Computed values

BaCaS2O8 (space group R-3) by r2SCAN meta-GGA -> hole mass (harmonic mean over directions) 2.471 m_e
CuAgHgSnS₄ (space group I-4) by HSE06 hybrid DFT -> hole mass (harmonic mean over directions) 0.327 m_e, energy of mixing from Cu2HgSnS4 and Ag2HgSnS4 in the I-42m structure 1.598 meV/atom
Cs₂TlCl₃ (space group Immm) by DFT-LDA -> hole mass (harmonic mean over directions) 1.094 m_e, shear modulus (Hill average) 8.60 GPa, Young's modulus (Hill average) 22.89 GPa, Poisson's ratio (Hill average) 0.330, longitudinal speed of sound in a polycrystal 2.751 km/s
MgCd₄Te₅ (space group Imm2) by r2SCAN+D3(BJ) -> hole mass (harmonic mean over directions) 0.306 m_e
KAgAlGaS₄ (space group I-4) by r2SCAN meta-GGA -> hole mass (harmonic mean over directions) 1.965 m_e, highest zone-centre vibration of the computed cell 442.0 cm⁻¹, energy of mixing from KAgGa2S4 and KAgAl2S4 in the I-42m structure 0.883 meV/atom
Ba₂SiS₄ (space group P2₁/m) by r2SCAN+SOC (remark: doubtful) -> hole mass (harmonic mean over directions) 0.794 m_e
Rb₄Au₄SeS₃ (space group Imm2) by DFT (PBEsol) -> hole mass (harmonic mean over directions) 0.822 m_e, shear modulus (Hill average) 6.92 GPa, Young's modulus (Hill average) 17.95 GPa, highest zone-centre vibration of the computed cell 333.6 cm⁻¹, energy of mixing from RbAuS and RbAuSe in the Cmcm structure 1.081 meV/atom, Poisson's ratio (Hill average) 0.297
Ge₂PtSe₂S₄ (space group Cm) by DFT-LDA -> hole mass (harmonic mean over directions) 0.546 m_e
BiNO₂F₆ (space group Cmmm) by DFT-LDA (remark: doubtful) -> hole mass (harmonic mean over directions) 4.498 m_e
MgCdO₂ (space group I-42d) by DFT-LDA -> hole mass (harmonic mean over directions) 0.797 m_e
In₂Ga₅P₄As₃ (space group Cm) by DFT-LDA -> hole mass (harmonic mean over directions) 0.112 m_e
Mg₂Hf₂GeO₈ (space group C2) by DFT (PBEsol) (remark: doubtful) -> hole mass (harmonic mean over directions) 2.146 m_e
NaGeP (space group P6₃mc) by DFT (PBEsol) -> hole mass (harmonic mean over directions) 0.435 m_e, shear modulus (Hill average) 28.00 GPa, Young's modulus (Hill average) 68.92 GPa, elastic constant C11 109.4 GPa, elastic constant C12 23.21 GPa
InAl₃P₃Sb (space group Pmm2) by AM05 -> hole mass (harmonic mean over directions) 0.258 m_e
In₅GaP₄Sb₂ (space group C222) by r2SCAN meta-GGA -> hole mass (harmonic mean over directions) 0.096 m_e
CuHg2AlS4 (space group I-42m) by HLE17 -> hole mass (harmonic mean over directions) 3.909 m_e
Mg₂SiTe₃Se (space group Cm) by HLE16 (remark: doubtful) -> hole mass (harmonic mean over directions) 1.263 m_e
rock-salt LiCl (space group Fm-3m) by DFT (PBEsol) (remark: doubtful) -> hole mass (harmonic mean over directions) 1.108 m_e
CuAl₅O₈ (space group F-43m) by r2SCAN meta-GGA (remark: doubtful) -> hole mass (harmonic mean over directions) 7.282 m_e
MgBiSbF₈ (space group Cm) by vdW-DF2 -> hole mass (harmonic mean over directions) 2.382 m_e
Al4AsSb3 (space group Amm2) by DFT-LDA -> hole mass (harmonic mean over directions) 0.178 m_e
LiAuO₂ (space group C2/m) by r2SCAN meta-GGA (remark: doubtful) -> hole mass (harmonic mean over directions) 1.734 m_e
Bi₃SbIn₄O₁₂ (space group Pm) by HSE06 hybrid DFT (remark: doubtful) -> hole mass (harmonic mean over directions) 2.974 m_e
LiCuSe (space group F-43m) by SG4 -> hole mass (harmonic mean over directions) 0.214 m_e, shear modulus (Hill average) 33.22 GPa, Young's modulus (Hill average) 85.20 GPa, elastic constant C11 98.14 GPa, elastic constant C12 48.81 GPa